Computed values

Q: What does RPBE give for Ar diffusion in bulk fcc Rh (remark: the same calculation in r2SCAN missed its lab check)?
A: The migration barrier of the pair of substitutional Ar and a vacancy on Rh sites is 2.16 eV.